Simulation summary

When orthorhombic SnZnAg₂Ba (space group Imm2) is calculated with DFT-r2SCAN, the density of states within about 0.2 eV of the Fermi level is 0.325 states/eV per atom, the Drude plasma energy (mean over directions) is 4.168 eV and the resistivity times mean free path, ρλ (mean over directions) is 21.16 10⁻¹⁶ Ω m². When orthorhombic Ti₃S (space group Cmcm) is calculated with DFT-r2SCAN, the density of states within about 0.2 eV of the Fermi level is 0.679 states/eV per atom. When Ta2NbRu (space group P4/mmm) is calculated with DFT-HSE06, the density of states within about 0.2 eV of the Fermi level is 0.378 states/eV per atom and the mean Fermi velocity is 6.930 10⁵ m/s. We ran DFT-r2SCAN on PdCd2 (space group P-3m1) and found that its density of states within about 0.2 eV of the Fermi level is 0.343 states/eV per atom and its mean Fermi velocity is 9.025 10⁵ m/s.